Simulation summary

crystal  space group  case  functional  remark  result
Si  -  substitutional Al atom next to the C interstitial, net spin 1 μB at charge 0 and 0 μB at charge -1, in a metastable form at charge -1  DD-r²SCAN  -  configuration coordinate displacement ΔQ for the 0/-1 transition 0.84 amu^½ Å; maximum ionic displacement between the 0 and -1 charge states 0.08 angstrom
interstitial O near the interface of Al2O3 on Ga-terminated GaAs(001)  -  0.7 Å into the GaAs from interface 2, the lower cation-terminated (001) face of GaAs against Al2O3, bonded to 4 Al at charge 0, bonded to 2 Al at charge -2  HSE06  one site in one model; the defect moves or rebonds away from this site; its depth differs with its charge; this method missed its lab check; includes rebonding  configuration coordinate displacement ΔQ for the 0/-2 transition 21.0 amu^½ Å
Ge  -  substitutional W atom, net spin 2 μB at charge 0 and 1 μB at charge -1  HSE06  the spin is unsure  configuration coordinate displacement ΔQ for the 0/-1 transition 1.14 amu^½ Å; maximum ionic displacement between the 0 and -1 charge states 0.05 angstrom
alpha-quartz SiO2  #154  F on the O site next to Hf on the Si site, net spin 1 μB at charge 0 and 0 μB at charge -1, in a metastable form at charge 0  r2SCAN  one charge is never the lowest (negative U); it has rearranged away from the named sites  configuration coordinate displacement ΔQ for the 0/-1 transition 8.37 amu^½ Å; maximum ionic displacement between the 0 and -1 charge states 1.17 angstrom
zinc-blende GaAs  F-43m  Ga on As's site, net spin 0 μB at charge 0 and 1 μB at charge -1  HISS  the spin is unsure  configuration coordinate displacement ΔQ for the 0/-1 transition 4.02 amu^½ Å; maximum ionic displacement between the 0 and -1 charge states 0.38 angstrom
hexagonal La2O3  P-3m1  Sb on La's site, net spin 0 μB at charge 0 and 1 μB at charge -1  r2SCAN  one charge is never the lowest (negative U)  configuration coordinate displacement ΔQ for the 0/-1 transition 6.82 amu^½ Å; maximum ionic displacement between the 0 and -1 charge states 0.54 angstrom
alpha-Al2O3  #167  C on the Al site next to a missing O atom, net spin 0 μB at charge +1 and 1 μB at charge 0, in a metastable form at charge +1  r2SCAN  it has rearranged away from the named sites; one charge is never the lowest (negative U)  configuration coordinate displacement ΔQ for the +1/0 transition 1.59 amu^½ Å; maximum ionic displacement between the +1 and 0 charge states 0.17 angstrom
Si2N2O  Cmc21  N on O's site, net spin 2 μB at charge +1 and 1 μB at charge 0, in a metastable form at charge 0  DD-r²SCAN  -  configuration coordinate displacement ΔQ for the +1/0 transition 1.69 amu^½ Å; maximum ionic displacement between the +1 and 0 charge states 0.27 angstrom
bixbyite In2O3  Ia-3  Rh on In's site, on the In site with 6 O neighbours at a mean 2.18 Å, net spin 1 μB at charge +1 and 0 μB at charge 0  HISS  -  configuration coordinate displacement ΔQ for the +1/0 transition 1.36 amu^½ Å; maximum ionic displacement between the +1 and 0 charge states 0.10 angstrom
4H-SiC  -  O on the C site next to Sc on the Si site, on the hexagonal site of C and the quasi-cubic site of Si, net spin 1 μB at charge 0 and 0 μB at charge -1  HISS  -  configuration coordinate displacement ΔQ for the 0/-1 transition 1.55 amu^½ Å; maximum ionic displacement between the 0 and -1 charge states 0.23 angstrom
rutile GeO2  #136  Sc on the Ge site, net spin 1 μB at charge 0 and 0 μB at charge -1  HSE06  -  configuration coordinate displacement ΔQ for the 0/-1 transition 2.07 amu^½ Å; maximum ionic displacement between the 0 and -1 charge states 0.15 angstrom
C  Fd-3m  interstitial C, net spin 1 μB at charge +1 and 0 μB at charge 0  DD-r²SCAN  the spin is unsure; may be a broken-symmetry spin state  configuration coordinate displacement ΔQ for the +1/0 transition 0.52 amu^½ Å; maximum ionic displacement between the +1 and 0 charge states 0.05 angstrom